DFT results

| Crystal | Space group | System | Theory | Remark | Result |
|---|---|---|---|---|---|
| Cd₃SeSnTe₃ | P4/mmm | - | r2SCAN | - | near-Fermi-level density of states (DOS, window half-width ≈ 0.2 eV) 0.198 states/eV per atom |
| Sc4Au3In | R-3m | - | rMS-RPBEl | - | near-Fermi-level density of states (DOS, window half-width ≈ 0.2 eV) 0.656 states/eV per atom |
| YRhInAl4 | P4/mmm | - | AM05 | - | near-Fermi-level density of states (DOS, window half-width ≈ 0.2 eV) 0.259 states/eV per atom |
| Ca₂GeHg₂Si | P6̄m2 | - | LDA | - | near-Fermi-level density of states (DOS, window half-width ≈ 0.2 eV) 0.195 states/eV per atom; polycrystalline shear modulus in the Voigt-Reuss-Hill approximation 34.37 GPa; Young's modulus E in the Hill approximation 85.95 GPa; C11 142.9 GPa; C12 58.80 GPa; C13 31.77 GPa |
| Mo₂Si₄TaTi | Pmm2 | - | LAK | - | near-Fermi-level density of states (DOS, window half-width ≈ 0.2 eV) 0.425 states/eV per atom |
| CGeSi₂ | P3m1 | +0.8% biaxial strain in the (0001) plane | GFN1-xTB (tight binding) | - | near-Fermi-level density of states (DOS, window half-width ≈ 0.2 eV) 0.057 states/eV per atom; strain-induced change in total energy 1.369 meV/atom; ⟨σ∥⟩ (tension positive) 1.732 GPa |
| CHf₂Ti₂ | P3̄m1 | on the lattice of Hf2Ti2O | WC | - | near-Fermi-level density of states (DOS, window half-width ≈ 0.2 eV) 0.722 states/eV per atom |
| W3Rh5 | Amm2 | - | v2-sregTM | - | near-Fermi-level density of states (DOS, window half-width ≈ 0.2 eV) 0.802 states/eV per atom |
| NbPd₂Ti₃ | P4/mmm | - | PBEsol+SOC | - | near-Fermi-level density of states (DOS, window half-width ≈ 0.2 eV) 1.236 states/eV per atom |
| PuCl₃ (plutonium trichloride) | P6₃/m | +1.5% biaxial strain in the (0001) plane | PBEsol | doubtful | near-Fermi-level density of states (DOS, window half-width ≈ 0.2 eV) 2.240 states/eV per atom; spin polarization ratio near the Fermi energy 100 % |
| Fe₃Ge₂Pb | P6̄m2 | on the lattice of Fe3Sn2Pb | r2SCAN | - | near-Fermi-level density of states (DOS, window half-width ≈ 0.2 eV) 0.609 states/eV per atom; spin polarization ratio near the Fermi energy -22.43 %; max. atomic spin moment ms 2.912 Bohr magnetons |
| Nb₃Sn₂V | Amm2 | on the lattice of HfNb3Sn2 | optB88-vdW | - | near-Fermi-level density of states (DOS, window half-width ≈ 0.2 eV) 0.569 states/eV per atom |